Calculated properties

Formula & Space group & Functional & Remark & Heaviest principal electron mass [mₑ] \\
\hline
Ni5ZrO4(BO3)2 & Pnma & r2SCAN+U & or more & 50 \\